Zn/Hf co-doped rocksalt Al0.67Sc0.33N with 8.33% Zn and 8.33% Hf on the cation sites, unstressed, disorder represented by a single Al24Sc16Hf4Zn4N48 quasirandom cell / r2SCAN+rVV10 / mean net Bader charge of Al 2.52 e / mean net Bader charge of Sc 1.89 e / mean net Bader charge of Zn 1.13 e / mean net Bader charge of Hf 2.39 e / mean net Bader charge of N -2.18 e
SiC (silicon carbide) (P6_3mc), C interstitial at the C core of the vacancy-type Frank partial, polytype 4H, Burgers vector b = 1/4[0001], line sense ⟨11-20⟩, fault lying in (0001), best core structure located, defects 12.3 Å apart along the core / DFT (r2SCAN) / bulk defect relaxation volume (q = 0) 13.3 Å³
amorphous In-Zn-O with In:Zn = 5:1, O atom (bonded to 3 In at 2.06 to 2.16 Å), pristine, quenched model 4 / HSE06 on r2SCAN geometries (remark: such values missed their lab check; a learned potential made the glass) / C_Q (e²qQ/h) of ¹⁷O 5.12 MHz
hydroxylated α-cristobalite SiO2(101) with 4.9 nm⁻² single (≡Si–OH) silanols, one impact of a neutral 25 eV Ar atom, incident along the normal, aimed at a point 0.1 Å from the highest Si atom, on a line that passes 0.87 Å from O at the top and 1.68 Å from H 0.1 Å above the top, slab at 0 K, depths below the host's highest atom, negative above it / r2SCAN molecular dynamics (remark: the total energy wasn't well conserved; one trajectory, not a mean) / potential energy change ΔV at 60.8 fs along the trajectory 14.60 eV / potential energy change ΔV at 100.4 fs along the trajectory 12.93 eV / potential energy change ΔV at 139.4 fs along the trajectory 8.91 eV / potential energy change ΔV at 178.4 fs along the trajectory 8.80 eV / potential energy change ΔV at 217 fs along the trajectory 7.13 eV / potential energy change ΔV at 257.1 fs along the trajectory 5.72 eV
atomic S on the Nb(110) surface, 1.6 S atoms/nm², most stable site / rev-vdW-DF2 / S height above the topmost atoms of the clean surface 1.70 Å / distance from the sulfur atom to its nearest niobium neighbor 2.43 Å / Bader charge on S -1.01 e
ZrO2(001) (monoclinic phase), hydroxylated with 7.5 bridging OH/nm², etch step *Zr + *OH + HI(g) → *Zr-I + H2O(g) (HI turning OH into H2O), cell area 1.07 nm² / HSE06-D3(BJ)//r2SCAN+rVV10 / calculated E_gap (thin slab, incl. surface states, before reaction) 5.52 eV / vacuum-referenced highest occupied eigenvalue of the slab prior to the step -7.86 eV / lowest unoccupied level of the slab relative to the vacuum level before reaction -2.35 eV / calculated transition-state bandgap of the thin slab with surface states 4.81 eV / calculated gap between the highest occupied and lowest unoccupied levels of the thin slab, surface states included, after the step and loss of any gaseous product 3.59 eV / vacuum-aligned highest occupied level of the product slab, free of gaseous products -6.65 eV
gas-phase oxidative-addition pathway from Mo(CO)5 + H2S to MoH(SH)(CO)5 / CCSD(T)//ωB97X-D3(BJ) (remark: the same calculation in ωB97M-V missed its lab check on activation energies; its basis overbinds saddles with such heavy atoms, so the barrier is probably too low) / enthalpy of the singlet transition state relative to the separated reactants at 298 K -10.3 kJ/mol
AlAs (aluminum arsenide) (F-43m), (001)[100] shear loading, all other σ_ij = 0 / HSE06 on r2SCAN geometries (remark: the same calculation in r2SCAN missed its lab check) / ideal shear strength (estimated at the r2SCAN peak strain) 14.8 GPa
a shorted capacitor of tetragonal (P4mm) PbTiO3 (001) between Au(001) electrodes, 17 cation planes thick, ending in TiO2, fcc Au strained to fit the film, abrupt single-domain model / r2SCAN+rVV10 (remark: this method missed its lab check; the electrode is strained by up to 5.7%; sensitive to the k-mesh; a band edge is near the Fermi level in r2SCAN+rVV10, so carriers may spill into the film; includes any change in the interface's bonding) / n-type SBH difference between polarization states (away from minus toward the electrode) 0.90 eV / effective screening length λ_eff 0.054 Å
short-circuited TiN(111)/Hf0.5Zr0.5O2(001)/TiN(111) capacitor with a polar Pca2_1 film and N-terminated electrodes, 8 cation planes thick, ordered alloy, rock-salt TiN strained to fit the film, abrupt single-domain model, polarization counted from cubic fluorite, with 1 O removed for each outermost cation at its top interface, polarized away from the top interface / r2SCAN+rVV10 (remark: not checked against measurements; an electrode reconstructed in the reference capacitor; includes any change in the interface's reconstruction) / uncorrected energy cost of removing oxygen from the stoichiometric interface, with O2 at 0 K as reference 1.62 eV per O removed
Si_C near the nitrided SiO2/4H-SiC(11-20) interface, 6.8 Å inside the 4H-SiC as measured from interface 2, site with 4 bonds to Si / hybrid DFT (HSE06) (remark: one site in one model; shallow levels aren't counted) / trap charge state in equilibrium with E_F at E_v of 4H-SiC 1 e / q(E_F = E_C), 4H-SiC 0.00 e
gaseous In(OiPr)3, name: triisopropoxoindium / binary-encounter-Bethe (BEB) theory on G0W0 levels//ωB97X-D3(BJ) (remark: not checked against measurements) / electron-impact TICS at 70 eV 35.9 Å² / electron-impact TICS at 100 eV 35.5 Å² / electron-impact TICS at 200 eV 28.8 Å² / electron-impact TICS at 500 eV 17.3 Å² / electron-impact TICS at 1000 eV 10.6 Å²
Cl interstitial in amorphous InGaZnO4 (cooling rate 270 K/ps), averaged over sites / HSE06 (relaxed in HSE06) (remark: a learned potential made the glass; not checked against measurements; a lower hop is often missed; one hop doesn't show how mobile it is) / lowest single-hop migration barrier of Cl, charge -1 0.97 eV
TaN (P-62m), Br migration by the interstitial mechanism, at rest Br takes a site of N and pushes that atom out, at the highest saddle for diffusion along [001], Br next to 5 Ta and 6 N, host N displaced off the lattice sites / DFT (r2SCAN) / Bader charge on Br -0.81 e / Br Bader volume 16.4 Å³
the reactant complex of the gas-phase ligand exchange SiH3N(CH3)2 + BBr3 → SiH2BrN(CH3)2 + BHBr2, singlet / ωB97X-D3(BJ) / boron–hydrogen distance for the bond that the reaction forms 3.06 Å / MBO of the B–H bond that forms in the reaction 0.00
polar orthorhombic (Pca21) Hf0.5Zr0.5O2 with Y on 12.5% of the cation sites and compensating vacancies on 3.12% of the O sites, (111) film, +2% biaxial strain, Hf14Zr14Y4O62 SQS cell, homogeneous polarization switching via Pbcm with O crossing the cation planes / r2SCAN+rVV10 (remark: not checked against measurements; the polar phase is strongly distorted) / polarization switching barrier 186.0 meV per formula unit / energy of the switched state relative to the initial state, with the dopant sites unchanged 19.0 meV per formula unit / spontaneous polarization P_s (half the switched charge along c) 73.8 μC cm⁻² / OOP spontaneous polarization 41.7 μC cm⁻²